When In2Ga5Sb7 in R3m is calculated with HLE16, the calculated E_g is 0.00 eV.
We ran DFT (PBEsol) on CrAlF₆ in Fm3̄m, no. 225 (at the lattice parameters of MoAlF₆) and found that its net magnetization is 0.38 μB/atom.